orthorhombic ZnSnN2 in Pna21 was studied in r2SCAN's bands fitted to HSE06's (with spin-orbit coupling), where its band gap of the bands used, in HSE06 with spin-orbit coupling equals 1.35 eV.

orthorhombic AgMg2GaSe4 in Pmn2_1 (temperature: 600, bands: hse06, carriers: electrons, doping: 19) was studied in r2SCAN's bands fitted to HSE06's (with spin-orbit coupling), where its band gap of the bands used, in HSE06 with spin-orbit coupling equals 2.48 eV.

tetragonal Ba2InO3I in P4/nmm was studied in r2SCAN's bands fitted to HSE06's (with spin-orbit coupling), where its band gap of the bands used, in HSE06 with spin-orbit coupling equals 2.57 eV.

rhombohedral Pb4SnTeS4 in R3m was studied in r2SCAN's bands fitted to HSE06's (with spin-orbit coupling), where its band gap of the bands used, in HSE06 with spin-orbit coupling equals 0.09 eV.

Within r2SCAN's bands fitted to HSE06's (with spin-orbit coupling), cubic Ga8As7P in F-43m is found to have a band gap of the bands used, in HSE06 with spin-orbit coupling of 1.33 eV.

tetragonal Ag2CdGeSe4 in I-4 (temperature: 600, bands: hse06, carriers: electrons, doping: 19) was studied in r2SCAN's bands fitted to HSE06's (with spin-orbit coupling), where its band gap of the bands used, in HSE06 with spin-orbit coupling equals 1.12 eV.

tetragonal strontium phosphide in I-42d was studied in r2SCAN's bands fitted to HSE06's (with spin-orbit coupling), where its band gap of the bands used, in HSE06 with spin-orbit coupling equals 0.60 eV.

rhombohedral Pb2SeS in R-3m was studied in r2SCAN's bands fitted to HSE06's (with spin-orbit coupling), where its band gap of the bands used, in HSE06 with spin-orbit coupling equals 0.30 eV.

Within r2SCAN's bands fitted to HSE06's (with spin-orbit coupling), Bi2SnTe4 in R-3m is found to have a band gap of the bands used, in HSE06 with spin-orbit coupling of 0.06 eV.

Within r2SCAN's bands fitted to HSE06's (with spin-orbit coupling), Hg3SeF4 in Cc is found to have a band gap of the bands used, in HSE06 with spin-orbit coupling of 2.56 eV.

orthorhombic lithium thioindate in Pna2_1 was studied in r2SCAN's bands fitted to HSE06's (with spin-orbit coupling), where its band gap of the bands used, in HSE06 with spin-orbit coupling equals 3.33 eV.

monoclinic potassium tungstate in C2/m was studied in r2SCAN's bands fitted to HSE06's (with spin-orbit coupling), where its band gap of the bands used, in HSE06 with spin-orbit coupling equals 6.20 eV.

Within r2SCAN's bands fitted to HSE06's (with spin-orbit coupling), monoclinic Zn2WO4 in C2/c is found to have a band gap of the bands used, in HSE06 with spin-orbit coupling of 1.83 eV.

Within r2SCAN's bands fitted to HSE06's (with spin-orbit coupling), rhombohedral Ca3SnSe4 in R-3m (temperature: 600, bands: hse06, carriers: holes, doping: 19) is found to have a band gap of the bands used, in HSE06 with spin-orbit coupling of 1.99 eV.

tetragonal PbZrO4 in I4_1/a was studied in r2SCAN's bands fitted to HSE06's (with spin-orbit coupling), where its band gap of the bands used, in HSE06 with spin-orbit coupling equals 2.97 eV.

rhombohedral ZnAlPSe in R3m was studied in r2SCAN's bands fitted to HSE06's (with spin-orbit coupling), where its band gap of the bands used, in HSE06 with spin-orbit coupling equals 2.81 eV.